Compound & Symmetry & Case & Theory & Result & experiment \\
\hline
MgTi$_4$Ni$_4$ZnGe$_5$ & #160 & - & HSE06 hybrid DFT & volume 15.4 Å³/atom & - \\
LiCuSi & #62 & - & DFT (PBEsol) & density 3.97 g/cm³; energy above competing phases 60 meV/atom; states at Fermi level 0.23 per eV per atom & - \\
NaCuO2 & Cmcm & temperature: 300 & Boltzmann equation in the hybrid HSE06 & mean lattice thermal conductivity at 300 K by the Boltzmann equation in HSE06 7.32 W/(m K); lattice thermal conductivity in HSE06 at 300 K in the worst direction 2.70 W/(m K); ratio of the lattice thermal conductivity in HSE06 at 300 K in the best direction to that in the worst 5.7; mean width of the phonons, as a share of their frequency, in HSE06 at 300 K 3.6 %; share of the lattice thermal conductivity that is tunnelling between modes at 300 K by the Boltzmann equation in HSE06 6.16 % & - \\
ZnInAl$_3$As$_4$Se & #1 & - & HSE06 hybrid DFT & volume 24.0 Å³/atom & - \\
InAl$_4$As$_5$ & #82 & - & r2SCAN+rVV10 & net moment 0.00 μB/atom & - \\
CuTeCl5 & C2 & - & r2SCAN+U+rVV10 & shear modulus 10 GPa; Young's modulus 25 GPa & - \\
MgIn$_2$S$_4$ & #227 & - & r2SCAN meta-GGA & density 4.03 g/cm³; energy above competing phases -10 meV/atom; cohesive energy 3.66 eV/atom & density 4.132 g/cm³ (spinel, X-ray density) \\
ZrW$_2$N$_4$ & #162 & - & HSE06 hybrid DFT & theoretical band gap 0.00 eV & - \\
Cs$_4$HgGa$_{12}$Sb$_6$P$_4$ & #121 & - & r2SCAN meta-GGA & shear modulus 38 GPa; Young's modulus 91 GPa & - \\
HfN & P63/mmc & - & DFT (PBEsol) & energy of formation -1.88 eV/atom & HfN (cubic, Fm-3m): formation enthalpy -88.24 kcal/mol \\
LiMgNiBi & #216 & - & HSE06 hybrid DFT & volume 16.7 Å³/atom & - \\
osarsite (OsAsS) & P21/c & temperature: 300 & Boltzmann equation in r2SCAN+rVV10 & mean lattice thermal conductivity in r2SCAN with dispersion forces at 300 K 39.5 W/(m K); lattice thermal conductivity in its worst direction at 300 K by the Boltzmann equation in r2SCAN 35.97 W/(m K); ratio of the best direction's lattice thermal conductivity to the worst's at 300 K by the Boltzmann equation in r2SCAN 1.25; mean width of the phonons, as a share of their frequency, at 300 K by the Boltzmann equation in r2SCAN 0.29 %; share of the lattice thermal conductivity that is tunnelling between modes at 300 K by the Boltzmann equation in r2SCAN 0.35 % & - \\
In$_3$O$_2$ & #166 & - & r2SCAN meta-GGA & bulk modulus 62 GPa & - \\
CdZnP4 & Pc & - & HSEsol & theoretical least direct gap 2.41 eV; theoretical band gap with spin-orbit coupling 2.07 eV; density 3.97 g/cm³; energy above competing phases 15 meV/atom & - \\
CdI2-type SiS$_2$ & - & - & r2SCAN with the gap of HSE06, with independent particles & highest principal long-wave refractive index 2.69; energy of the single oscillator that stands for its dispersion 6.8 eV & - \\
zinc-blende BeSe & #216 & temperature: 500 & r2SCAN+rVV10 & lattice thermal conductivity along c at 500 K by the Boltzmann equation in r2SCAN 65.19 W/(m K) & - \\
PbSi2O6 & P-31m & - & r2SCAN meta-GGA & net moment 0.00 μB/atom & - \\
Sc$_{17}$Ti$_{18}$N$_{36}$ & #119 & wavelength: 633, thickness: 10 & r2SCAN meta-GGA & redness a* -9; yellowness b* -8; chroma C* 12; share of sunlight that a flat surface absorbs 50 %; transmittance of daylight through a film 10 nm thick 69 %; width of the hyperbolic range of photon energy 0.00 eV & - \\
Sc$_{11}$TiO$_{16}$ & #139 & - & r2SCAN meta-GGA & shear modulus 122 GPa; Young's modulus 304 GPa & - \\
BiAl2S4 & P4/nnc & - & r2SCAN+rVV10 & energy of formation -1.03 eV/atom & - \\
ScZrTe$_3$ & #44 & - & r2SCAN meta-GGA & shear modulus 33 GPa; Young's modulus 79 GPa & - \\
scheelite-type ZrGeO$_4$ & - & - & HSE06 hybrid DFT & theoretical band gap 5.75 eV & - \\
Ta2OsIrSnSb & R3m & - & r2SCAN+rVV10 & density 13.87 g/cm³; cohesive energy 6.99 eV/atom & - \\
CaLu$_2$Mg$_2$Ti$_3$O$_{12}$ & #142 & - & r2SCAN meta-GGA & net moment 0.00 μB/atom & - \\